First-principles data

At the DFT-r2SCAN level, a tetragonal Cl2Cs(1 0 0) slab in I4/mmm, tetragonal (9.4 Å film) shows an ionization energy of 6.17 eV.
At the TPSS level, a trigonal AlBNP(11-20) slab in P3m1, trigonal (7.9 Å film) shows an ionization energy of 5.17 eV.
At the DFT-PBEsol level, a hexagonal AgC2Li(11-20) slab in P-6m2, hexagonal (9.4 Å film) shows an ionization energy of 5.93 eV.
According to DFT-PBEsol, a thin (11-20)-oriented layer of lead telluride (about 11 Å thick, with Hg for the outermost Pb) has an ionization energy of 4.84 eV.
According to DFT-r2SCAN, a hexagonal cesium vanadium trichloride(11-20) slab in P63/mmc, hexagonal (10.8 Å film) (remark: not the ground state) has an ionization energy of 3.52 eV.
According to DFT (LDA), the (100) surface of Hg4ZnS5 in I-4m2 (8.1 Å film) has an ionization energy of 5.74 eV.
At the DFT (LDA) level, a thin (001)-oriented layer of RbSe2Ti (about 8 Å thick (on the ordered crystal's own axes)) shows an ionization energy of 4.02 eV.
At the rSCAN level, the (101) surface of BaPbCl4 in P4/mmm (12.2 Å film) shows an ionization energy of 7.34 eV.
According to mBEEF, a monoclinic bismuth(III) selenide(1 0 0) slab in P21/m, monoclinic (7.2 Å film) has an ionization energy of 5.99 eV.
According to DFT-r2SCAN, the Te_Se defect (site 1 of 2) in a sheet of In2SSe2 (1 in 8) has an ionization energy of 6.07 eV.
According to r2SCAN+rVV10, a tetragonal strontium chromate(0 0 1) slab in I41/a, tetragonal (6.1 Å film) has an ionization energy of 7.27 eV.
According to DFT-PBEsol, a trigonal S2SeZn3(10-10) slab in P31m, trigonal (5.8 Å film) has an ionization energy of 6.15 eV.
According to DFT-PBEsol, an orthorhombic AlNOZn(1 0 0) slab in Pca21, orthorhombic (5.5 Å film) has an ionization energy of 5.55 eV.
At the DFT-PBEsol level, a monoclinic Pb6S5Te(1 1 0) slab in P2/m, monoclinic (3.7 Å film) shows an ionization energy of 4.27 eV.
According to DFT-r2SCAN, a monoclinic CdMgS2(0 1 0) slab in Cm, monoclinic (4.1 Å film) has an ionization energy of 6.65 eV.
According to HSEsol, a tetragonal CdSeTe2Zn2(1 0 0) slab in I-4m2, tetragonal (10.7 Å film) has an ionization energy of 5.73 eV.